Computed values

According to HSE06 hybrid DFT, CsLaZnF6 [P312] has a calculated smallest direct gap of 7.472 eV.
At the GW (G0W0 from HSE06) level, orthorhombic Cd3Hg2Se4Te [#44] shows a calculated smallest direct gap of 0.697 eV.